DFT results

| formula | space group | system | method | result |
|---|---|---|---|---|
| NiZr2As | P2_1/m | - | DFT (r2SCAN) | formation energy per atom -0.94 eV/atom |
| CsAg | R-3m | (0001) surface | RPBE | hydrogen adsorption energy calculated with the RPBE functional 0.075 eV; ΔE_CO* (RPBE) -0.21 eV; energy of adsorption of H minus that of CO using the Hammer–Hansen–Nørskov revised PBE (RPBE) functional 0.29 eV |